Calculated properties

Calculations on BeGe₂MgP₄ in I4̄, #82 (-3.6% equibiaxial strain in (001)) with r2SCANh yield a volume of 19 Å³ per atom.
With DFT (PBEsol), we obtain for AlRu₂Sc₃ in P4/mmm, #123 a volume of 17 Å³ per atom.